Simulation summary

Calculations on Ga2MnSi [Fm-3m] with GGA-PBEsol (remark: not the ground state; without LO-TO splitting) yield a highest zone-center phonon frequency of 175 cm⁻¹.